With RPBE//rev-vdW-DF2, we obtain for RuCl2(CO)2 adsorbed on Ru(0001) precovered with 9.8 O per nm² (1.02 nm² cell) (remark: the same calculation in rev-vdW-DF2 missed its lab check on clean surfaces) a reaction energy of formation from solid ruthenium and the gases CH4, H2O, HCl and H2 of 4.22 eV and a change in adsorption energy relative to the clean surface (positive = weaker binding) of 2.54 eV. With HSE06 (relaxed in HSE06), we obtain for low-density a-InGaZnO4 (5.24 g/cm³) with interstitial F (at a site where it rests at charge -1 as a fluoride ion, with F bonded to Ga at 2.00 Å, In at 2.13 Å, Fermi level at the conduction band minimum, against ½F2) (remark: a learned potential made the glass; not checked against measurements; one site in one model) a defect formation energy, q = -1 of -3.51 eV. With RPBE//rev-vdW-DF2, we obtain for MoF on O-precovered Mo(110) (6.2 O/nm²) (1.12 nm² cell) (remark: the same calculation in rev-vdW-DF2 missed its lab check on clean surfaces) an E_form (ref. Mo(s), HF(g), H2(g)) of 0.55 eV and a change in adsorption energy relative to the clean surface (positive = weaker binding) of 0.89 eV. With rev-vdW-DF2, we obtain for OH adsorbed on Rh(111) precovered with 6.0 Cl per nm² (1.01 nm² cell) (remark: this method missed its lab check on clean surfaces) an energy of formation from H2O(g) and H2(g) of 0.33 eV and a change in adsorption energy relative to the clean surface (positive = weaker binding) of 0.35 eV.